Calculated properties

Within PBEsol, monoclinic CoNi2Si6 (space group C2/m) (remark: doubtful: it relaxed to a cell whose proportions differ from the given one's by over 8%) is found to have a theoretical band gap of 0.00 eV. Within PBEsol+DMFT, monoclinic MnFe2Ni2 (space group C2/m) is found to have a theoretical band gap of 0.00 eV. Within PBEsol, hexagonal Ca3RhIn3Ge2(10-10) surface (space group P-62m) (6.3 Å slab) is found to have a theoretical band gap of 0.00 eV. orthorhombic ordered BaS0.2Se0.8 (space group Immm) was studied in HISS, where its theoretical band gap equals 3.15 eV. Within HSE06, delta′-dititanium nitride(101) surface (3.7 Å slab) is found to have a theoretical band gap of 0.00 eV. Within HSE12, rhombohedral Li4BaBi2(10-10) surface (space group R-3m) (5.6 Å slab) (remark: doubtful: the cells may differ in a second way, such as a distortion that only some of them made, so their differences needn't come from the stated change) is found to have a theoretical band gap of 1.09 eV. Within HSE03, tetragonal TiTa(101) surface (space group P4/mmm) (10.3 Å slab) is found to have a theoretical band gap of 0.00 eV. Within HSE12s, orthorhombic La3Mn2N5 (space group Immm) (remark: not the ground state) is found to have a theoretical band gap of 0.00 eV. Within HSEsol, tetragonal Mg6AgAl(100) surface (space group I4/mmm) (11.2 Å slab) is found to have a theoretical band gap of 0.00 eV. Within PBEsol, cubic MnFe2Ge(110) surface (space group Fm-3m) (7.9 Å slab) (remark: doubtful) is found to have a theoretical band gap of 0.00 eV. Within HSE06, hexagonal Mg2RhSi(10-10) surface (space group P6_3/mmc) (10.8 Å slab) is found to have a theoretical band gap of 0.00 eV. cubic Co8Mn3AlGa4 (space group Pm-3m) was studied in PBEsol, where its theoretical band gap equals 0.00 eV.